| formula | space group | system | method | remark | result |
|---|---|---|---|---|---|
| half-monolayer (2×1) phase of O in triply coordinated sites on Mo(110) | - | surface O atom (bonded to H and 2 Mo; donating an H bond to O; 0.5 Å above the adsorbate-free surface's top heavy atom) beside reacted 2,2,6,6-tetramethyl-3,5-heptanedione (enol) (split into C11H19O2 (on Mo) and H (on O)), adsorbed at an areal density of 0.55/nm² | PBEsol ΔSCF on r2SCAN+rVV10 geometries | its lab check passed, but had no case like this; other products may be lower | core-level O 1s binding energy (from the Fermi level, calibrated to one measured line) 531.42 eV |
| amorphous In-Zn oxide (In:Zn = 2:1) | - | O atom (of a hydroxyl; neighbours Zn at 2.05 Å (which has 4 O), In at 2.13 Å (6 O), In at 2.26 Å (5 O); H at 0.983 Å; 0.98 Å from the defect) at interstitial H (charge -1; as a hydroxyl; nearest metals In at 2.4 Å, In at 2.5 Å, Zn at 2.6 Å, In at 2.7 Å and In at 2.8 Å) | LAK on r2SCAN geometries | such values missed their lab check; a learned potential made the glass; it may ionize in a larger cell; metals trap two of the electrons, and in HSE06 such forms are almost never as stable as charge +1; includes a lasting rearrangement of the glass | quadrupole coupling C_Q of ¹⁷O -5.09 MHz; field-gradient asymmetry η 0.14 |
| gaseous Ru(allyl)I(CO)2 | - | name: (allyl)dicarbonyliodoruthenium | G0W0@ωB97X-D3(BJ)//ωB97X-D3(BJ) | not checked against measurements | binding energy of occupied level 13 (counted from the highest, with levels of like energy grouped) 17.2 eV; binding energy of occupied level 14 (counted from the highest, with levels of like energy grouped) 19.3 eV; binding energy of occupied level 15 (counted from the highest, with levels of like energy grouped) 19.5 eV; binding energy of occupied level 16 (counted from the highest, with levels of like energy grouped) 19.8 eV; binding energy of occupied level 17 (counted from the highest, with levels of like energy grouped) 22.5 eV; binding energy of occupied level 18 (counted from the highest, with levels of like energy grouped) 26.1 eV |
| α-cristobalite SiO2(101) with a single-silanol density of 4.9 nm⁻² | - | reaction In-O-H* + SiCl4 → In-O-SiCl3* + HCl (next cycle's ligand exchange; following O-H* + InMe3 → O-InMe2* + CH4 and then O-InMe2* + H2O → O-InMe(OH)* + CH4 and then O-InMe(OH)* + H2O → O-In(OH)2* + CH4; the grafted In is bonded to one O and one OH of the surface), 1.63 nm² supercell | r2SCAN+rVV10 | other bonds change too; the starting surface has a lower form | length of the new Si-O bond in the product 1.59 Å; length of the new H-O bond in the product 0.97 Å |
| hexagonal La2O3 | #164 | titanium substituting for lanthanum (TiLa), net charge -1 e | DFT-r2SCAN | such values missed their lab check; the ground state's spin is unsure | initial-state O 1s binding-energy shift from the perfect crystal (one atom 3.9 Å from the defect's centre) -0.05 eV |
| regular Hf-O bond in the near-interface region of HfO2 on the In-terminated (001) surface of InAs | - | 3.2 Å into the amorphous HfO2 from interface 1, the upper cation-terminated (001) face of InAs against HfO2, total charge 0, reaction: among the atoms of Hf-O + H2, a step that breaks In-O, In-O, O-Hf, O-Hf, Hf-O and H-H and forms In-O, In-H, O-Hf, O-H, O-Hf, Hf-O and Hf-O | RPBE | one path at one site in one model; a more direct path may be much lower; not checked against measurements | forward barrier 0.64 eV; reverse barrier 0.45 eV |
| amorphous indium gallium oxide with an atomic In:Ga ratio of 2:1 | - | Ga atom (bonded to 4 O; 3.98 Å from the defect) at an O vacancy (charge 0; the missing O was bonded to 4 In; nearest metals In at 1.7 Å, In at 1.9 Å, In at 2.3 Å, In at 2.4 Å and Ga at 3.5 Å) | DFT-r2SCAN | such values missed their lab check; a learned potential made the glass; it may ionize in a larger cell; the sign means little, as η is near 1 | quadrupole coupling C_Q of ⁷¹Ga -22.0 MHz; field-gradient asymmetry η 0.97 |
| 3R-like WSi2N4 homobilayer with the stacking sequence AbBcBbA BcCaCcB | - | biaxial strain of +4%, stacking sequence read from the bottom up, capital letters denote anions | r2SCAN+rVV10 | not checked against measurements | valence band maximum relative to the vacuum above (at Γ) -4.717 eV; share of the valence band maximum on layer 1 from the bottom 97 %; share of the valence band maximum on layer 2 from the bottom 3 %; conduction band minimum relative to the vacuum above (at K) -3.603 eV; share of the conduction band minimum on layer 1 from the bottom 0.00 %; share of the conduction band minimum on layer 2 from the bottom 100 % |
| the gas-phase ligand exchange NbH3Cp2 + Zn(C2H5)2 → NbH2(C2H5)Cp2 + ZnH(C2H5) | - | - | PW6B95-D3(BJ)//ωB97X-D3(BJ) | not checked against measurements | reaction enthalpy at 298 K 44.0 kJ/mol |
| gaseous InCl2(iPr-amd) | - | name: dichloro(N,N'-diisopropylacetamidinato)indium | binary-encounter-Bethe (BEB) theory on G0W0 levels//ωB97X-D3(BJ) | not checked against measurements | electron energy at the peak of the ionization cross section 74 eV |
| clean (10-10) facet of AlN | - | ordered monolayer of the phosphonic acid C11H25O4P (R-PO(OH)2 → RPO3H* + H*, R = 11-hydroxyundecyl, H* on a surface anion), packing density 2.59 molecules/nm², 2 per supercell | rev-vdW-DF2 | not checked against measurements; protons moved, so the layer isn't quite the equation's product | reaction energy per molecule (from the uncoated surface and the gas, negative if favourable) -7.34 eV; reaction energy per area (from the uncoated surface and the gas, negative if favourable) -19.0 eV/nm² |
| reaction IrCp(CO)2* + H* → Ir(CO)2* + CpH* on Ir(211) precovered with 5.5 H per nm² | - | surface cell area 1.82 nm² | rev-vdW-DF2 | this method missed its lab check on clean surfaces' barriers; the clean surface's value is doubtful; the barrier may be too low, as DFT didn't follow the whole path; only an estimate, as no saddle converged; the clean surface's cell may differ in width | energy of the transition state less that on the clean surface, both relative to the gas 1.67 eV |
| clean Ta(110) | - | O atom (bonded to 3 Ta of the surface) of adsorbed atomic O, adsorbed at an areal density of 0.81/nm² | r2SCAN ΔSCF on r2SCAN+rVV10 geometries | - | core-level O 1s binding energy (from the Fermi level, calibrated to one measured line) 530.62 eV |
| amorphous indium zinc oxide with an atomic In:Zn ratio of 1:2 | - | O atom (bonded to 1 In and 3 Zn; 3.63 Å from the defect) at an O vacancy (charge 0; the missing O was bonded to 1 In and 3 Zn; nearest metals Zn at 1.7 Å, Zn at 1.8 Å, In at 2.2 Å, Zn at 2.7 Å and In at 3.0 Å) | LAK on r2SCAN geometries | such values missed their lab check; a learned potential made the glass; it may ionize in a larger cell; includes a lasting rearrangement of the glass | quadrupole coupling C_Q of ¹⁷O 2.11 MHz |
| gaseous BPhCl2⁺ | - | doublet, cation of: dichloro(phenyl)borane | ωB97X-D3(BJ) | - | zero-point energy 2.599 eV |
| the reaction Ru(dmbd)(CO)3* → Ru(CH3C(CH2)C(CH2)CH2)(CO)3* + H* on Al-terminated RuAl(100) precovered with 1.9 CH3CH(CH2)CH3 per nm² | - | 1.61 nm² cell, dmbd: 2,3-dimethylbutadiene | RPBE//rev-vdW-DF2 | any barrier to entering the layer is left out; DFT didn't follow the whole path | energy of the transition state relative to the gas-phase reactant 2.34 eV |
| O solute at the Al Σ5(310)[001] STGB (fcc) | - | solute concentration per unit boundary area: 0.99 nm⁻² | DFT-PBEsol | the same calculation in r2SCAN missed its lab check | segregation energy from its most stable site in bulk Al (negative if bound) (most stable site) -0.13 eV |
| InGaZnO4 | #10 | tungsten–vacancy defect pair (WIn–VGa), ordered-cation cell, In site, coordination number 6 (O), d_avg = 2.19 Å, M = 0 μB (q = 0), M = 1 μB (q = -1), metastable at q = 0 | DFT-HSE06 | the same atoms are lower as another defect | transition level above valence band (0/-1) 2.86 eV; transition level below conduction band (0/-1) 0.16 eV |
| H-decorated V_O near the interface between the (001) face of monoclinic HfO2 and amorphous SiO2 | - | m-HfO2 side of interface 2, defect-interface separation 0.8 Å | DFT-HSE06 | one site in one model; the defect moves or rebonds away from this site; the passivant doesn't stay bonded at the defect; includes a wider rearrangement of the stack; its depth differs with its charge; not checked against measurements | binding energy (positive if bound) relative to a free H atom (Fermi level at the VBM of monoclinic HfO2) 5.22 eV; binding energy (positive if bound) relative to a free H atom (Fermi level at mid-gap of monoclinic HfO2) 2.38 eV |
| InP | #216 | In-core 30° Shockley partial with In on the P site,, Burgers vector 1/6⟨112⟩, line along ⟨110⟩, glide plane (111), core structure: glide set, with its core atoms paired along the line, one defect per 16.7 Å of line | DFT-r2SCAN | - | distance from In to its nearest atom (in the bulk, charge 0) 2.74 Å; Löwdin charge of In (in the bulk, charge 0) -0.16 e; Hirshfeld moment of In (in the bulk, charge 0) 0.51 μB; relaxation volume (in the bulk, charge 0) 18.3 Å³ |
| amorphous indium gallium zinc oxide with an atomic ratio of In:Ga:Zn = 3:2:1 | - | In atom (neighbours O at 2.07, 2.11, 2.20, 2.23 and 2.36 Å; H at 1.79 Å; nearest metal Ga at 2.92 Å; 1.79 Å from the defect) at interstitial H (charge -1; as H on metal; nearest metals In at 1.8 Å, Ga at 2.0 Å, Zn at 2.0 Å, Ga at 2.8 Å and Ga at 3.1 Å) | DFT-r2SCAN | not checked against measurements; a learned potential made the glass; usually not the lowest form at this charge; without the cell's charged background, about 0.2 eV higher per unit of positive charge; with the core hole its sign may differ | initial-state In 1s binding-energy shift (relative to its element's mean in the defect-free film) 0.14 eV; initial-state In 1s binding-energy shift (relative to the same atom without the defect) 0.17 eV |
| GaMe3 adsorbed on Ge(111), with one Cl on each top Ge atom | - | molecular adsorbate, areal density 0.80 nm⁻² | r2SCAN+rVV10 in VASP | not checked against measurements | adsorption energy (negative if bound) -0.38 eV |
| fluorinated α-Al2O3(0001), with 10.2 F per nm² | - | ligand transfer F* + Zn(C2H5)2 → C2H5* + ZnF(C2H5), which hands C2H5 to a top Al atom (originally bonded to 2 O and 2 F), 1.37 nm² cell | RPBE//r2SCAN+rVV10 | not checked against measurements; the starting site has a lower form | energy of the most strongly bound state found (relative to the separated reactants) -0.24 eV; reaction energy (from the most strongly bound state found to the separated products) 0.81 eV |
| Si2Cl6 adsorbed on GaN(0001) with OH on 3/4 of the top Ga atoms and H2O on the remaining 1/4 | - | coverage 0.95 per nm², reacted: split into Si2O2H2Cl4 (with H2O2 from the surface, unbound) and 2 × Cl (on Ga), 2 Si-Cl bonds opened | RPBE-D3//r2SCAN+rVV10 | not checked against measurements; the slab has an unscreened polarization field; the surface is metastable, as it has a lower form; other products may be lower | reactive adsorption energy from the gas (negative if exothermic) -1.88 eV |